Simulation summary

According to r²SCAN, near-interfacial O_i defect in an a-HfO2/a-Al2O3 stack (0.9 Å into the amorphous HfO2 from interface 1, bonded to 1 Hf + 1 O at charge +2, bonded to 2 Al + 1 Hf at charge -2) (remark: one site in one model; the glass itself may hold the carrier; includes a wider rearrangement of the stack; not converged with the cell's size; its depth differs with its charge; the same calculation in HSE06 missed its lab check) has an ε(0/-2) − E_VBM, a-HfO2 of 0.81 eV.